Calculated properties

## ordered Hf$_{0.5}$Zr$_{0.5}$O$_{2}$ [P2$_{1}$], K at an interstitial site (K$_{\mathrm{i}}$), alloy with ordered site occupancies
HSE06 results
nearest-neighbor K-O distance (charge state +1): 2.28 Å
nearest-neighbor K-O distance (charge state 0): 2.28 Å